D022 niobium trialuminide, beryllium incorporated on the aluminum sublattice (site 2 of 2), 1 of 27 replaced by r2SCAN+rVV10 -> substitution energy 0.86 eV
HfZrMoN3 (space group P6_3mc), carbon incorporated on the nitrogen sublattice (next to 3 Hf and 3 Mo), 1 of 24 replaced by r²SCAN -> substitution energy 0.60 eV
In4AlP4Sb (space group I-4m2), germanium incorporated on the phosphorus sublattice (next to 4 In), 1 of 12 replaced by HSE (remark: doubtful: it includes the strain energy of another functional's geometry) -> substitution energy 1.37 eV
M-type lutetium tantalate (space group C2/c), platinum incorporated on the tantalum sublattice, 1 of 4 replaced by r2SCAN+rVV10 (remark: doubtful: it includes the strain energy of another functional's geometry) -> substitution energy 10.71 eV
Sc2Sb2S3Se3 (space group R3m), nitrogen incorporated on the sulfur sublattice (site 1 of 3), 1 of 12 replaced by PET-MAD-S 1.6+D3(BJ) (machine-learned potential) -> substitution energy 2.25 eV
Sr2CdO3 (space group Imm2), mercury incorporated on the cadmium sublattice, 1 of 5 replaced by SOGGA (remark: doubtful: it includes the strain energy of another functional's geometry) -> substitution energy 1.08 eV
LaPdAs (space group P6_3/mmc), antimony incorporated on the arsenic sublattice, 1 of 8 replaced by r²SCAN -> substitution energy 0.57 eV
CdZnSiO4 (space group Cm), In substituting for Zn (3-fold site), 1 in 4 by r²SCAN -> substitution energy 1.50 eV
VSn2TaSe8 (space group P2/m), antimony incorporated on the selenium sublattice (next to 1 Sn and 2 Ta), 1 of 16 replaced by SevenNet-l3i5 (machine-learned potential) (remark: doubtful: it includes the strain energy of another functional's geometry) -> substitution energy 1.63 eV
face-centered cubic zirconium, substitutional titanium dopant, 1 of 27 replaced by HSE -> substitution energy 0.29 eV
Mg2CdHgTe4 (space group Amm2), Bi substituting for Te (next to 1 Cd, 1 Hg and 2 Mg), 1 in 16 by rVV10 (remark: doubtful: it includes the strain energy of another functional's geometry) -> substitution energy 1.96 eV
Y4Cu2ZnGa (space group R-3m), Pb substituting for Ga, 1 in 4 by r²SCAN -> substitution energy 0.12 eV
HfGe (space group Fm-3m), As substituting for Ge, 1 in 16 by MACE-MPA-0 (machine-learned potential) -> substitution energy -0.87 eV
Pd5SnP (space group P4/mmm), antimony incorporated on the tin sublattice, 1 of 4 replaced by DFT-LDA (remark: doubtful: it includes the strain energy of another functional's geometry) -> substitution energy 0.71 eV
LiSr2SiO4F (space group P2_1/m), sodium incorporated on the lithium sublattice, 1 of 4 replaced by r²SCAN -> substitution energy 0.80 eV
BaMgAsH (space group P3m1), selenium incorporated on the arsenic sublattice, 1 of 9 replaced by PET-OMat-S (machine-learned potential) -> substitution energy -0.62 eV
Ga7AsSb6 (space group Imm2), Sn substituting for Sb (site 3 of 3), 1 in 12 by GGA-PBEsol -> substitution energy 0.56 eV
β-silver gallium oxide, germanium incorporated on the gallium sublattice, 1 of 8 replaced by AM05 (remark: doubtful: it includes the strain energy of another functional's geometry) -> substitution energy 0.77 eV
HfTiMn4 (space group F-43m), vanadium incorporated on the titanium sublattice, 1 of 4 replaced by r²SCAN (remark: doubtful) -> substitution energy 0.27 eV
Sc2Ti2N3 (space group P-1), phosphorus incorporated on the nitrogen sublattice (next to 3 Sc and 3 Ti), 1 of 15 replaced by r2SCAN+D3(BJ)-ATM (remark: doubtful: it includes the strain energy of another functional's geometry) -> substitution energy 3.24 eV
La3Au3Sb4 (space group I-43d), phosphorus incorporated on the antimony sublattice, 1 of 16 replaced by PET-OMAD-S (machine-learned potential) -> substitution energy 0.38 eV
orthorhombic SrCuO2, sodium incorporated on the strontium sublattice, 1 of 8 replaced by r2SCAN+SOC (remark: doubtful: it includes the strain energy of another functional's geometry) -> substitution energy 2.96 eV
OsOCl2 (space group Immm), fluorine incorporated on the oxygen sublattice, 1 of 9 replaced by rVV10 (remark: doubtful) -> substitution energy 0.13 eV
Ga4Al2PSb5 (space group P3m1), germanium incorporated on the gallium sublattice (site 4 of 4), 1 of 12 replaced by PET-OMat-S (machine-learned potential) -> substitution energy 0.80 eV